DFT (PBEsol) run on antiperovskite La3SnN finished: ρ = 7.12 g cm⁻³, ΔE vs. competing phases = -54 meV atom⁻¹, density of states at the Fermi energy = 0.63 per eV per atom
r2SCAN+rVV10 run on zinc-blende AlAs in F-43m finished: bulk modulus = 77 GPa; vs experimental value: bulk modulus 74.4 GPa (zincblende)
DFT (r2SCAN) run on tetragonal Ho2InGe2 in P4/mbm, (110) facet finished: work function φ = 3.58 eV
DFT (r2SCAN) run on trigonal Mn3FeSb4 in P-3m1 finished: maximum local moment m_max = 3.92 μB, volume magnetization μ_0M = 0.97 T, modulus of the electron spin polarization P(E_F) = 40 %, energetic preference for ferromagnetism over the lowest-lying alternative ordering = 47 meV per magnetic atom
r2SCAN+D4 run on trigonal AlTiTeSe2Cl in P-3m1 finished: net magnetic moment μ = 0.00 μB/atom
a fit to the RPA's screening (on r2SCAN's bands) run on CdTe in P6422 finished: inverse screening length = 1.17 Å⁻¹
DFT (r2SCAN) run on rhombohedral EuZr3C2N2 in R-3m finished: calculated band gap = 0.00 eV
DFT (r2SCAN) run on La3AlN in P63/mmc, (10-10) surface finished: work function φ = 2.80 eV
r2SCAN+rVV10 run on Cs3Li2CuTe3 in P-1 finished: atomic volume = 34.3 Å³ per atom
hybrid DFT (HSE06) run on hexagonal Cu3Nb7O19 in P63/m finished: calculated E_g (direct) = 1.87 eV, calculated band gap including spin-orbit coupling = 1.68 eV
DFT (r2SCAN) run on LiZn2F5 in Cmcm finished: bulk modulus = 72 GPa
DFT (r2SCAN) run on triclinic KSc22C17 in P-1 finished: bulk modulus = 108 GPa
DFT (r2SCAN) run on orthorhombic bismuth orthoborate in P212121, (101) facet finished: ionization potential = 6.09 eV
hybrid DFT (HSE06) run on orthorhombic GeSiSb2As2 in Pnma finished: calculated E_g (direct) = 1.65 eV, calculated band gap including spin-orbit coupling = 1.46 eV
DFT (r2SCAN) run on hexagonal NaSc2S3 in P63/mmc, (10-10) facet finished: work function φ = 2.80 eV
r2SCAN+rVV10 run on monoclinic Bi3Sb2Br2F13 in Cc finished: G-modulus = 20 GPa, modulus of elasticity = 49 GPa